First-principles data

Formula; Space group; System; Functional; Remark; Result; observed
cubic perovskite potassium tantalum oxide; -; -0.5% biaxial strain parallel to (110); HSE06 hybrid DFT; -; "theoretical density 7.065 g/cm³; mean nearest-neighbour distance 2.152 Å; minimum first-shell coordination distance d_min of Ta 1.984 Å; distance from tantalum to the furthest atom in its first coordination sphere 1.992 Å; strain along the (110) plane normal 0.327 %"; unstrained KTaO3 (cubic, Pm-3m): density = 7.015 g/cm³ (single crystal)
cubic K₃SeO₄F; P4̄3m; -; DFT (PBEsol); doubtful: two programs disagree under PBEsol; ΔEf -1.7 eV/atom; -
tetragonal FeCo₄Ga₅ intermetallic; P4/mmm; -; r2SCAN meta-GGA; doubtful; "reflectance R at λ = 589 nm 47.71 %; optical constant n at 589 nm 2.844; optical constant k at λ = 193 nm 3.033"; -
tetragonal Fe₄Co₃ intermetallic; I4/mmm; at 16 GPa; MEAM (force field); -; volume 11 Å3/atom; -